Computed values

Task: estimate the DFT-r2SCAN result for wurtzite Al0.75Sc0.25N with B on 8.33% of the cation sites ((0001) film at +1% biaxial strain, one quasi-random Al32Sc12B4N48 cell, uniform polarization reversal through the layered hexagonal structure) (remark: the same calculation in r2SCAN+rVV10 missed its lab check; real films switch at far lower fields).
Answer: ideal coercive field from the steepest point of the switching energy profile, forward 17.9 MV/cm and intrinsic E_c from the steepest slope of the path (backward) 20.6 MV/cm

Task: estimate the DFT (LDA) result for wurtzite AlN with Sc on 16.7% of the cation sites, with the dopants filling whole columns along c (stress-free, Al40Sc8N48 cell, uniform polarization reversal through the layered hexagonal structure) (remark: the same calculation in r2SCAN+rVV10 missed its lab check; real films switch at far lower fields).
Answer: ideal coercive field from the steepest point of the switching energy profile, forward 19.4 MV/cm and intrinsic E_c from the steepest slope of the path (backward) 19.5 MV/cm